DFT results

formula	space group	theory	average volume per atom [Å^3/atom]
Cu2VO5	C2/c	r2SCAN	12
Nb-Pd-Zn compound NbPdZn2	P4/nmm	r2SCAN	15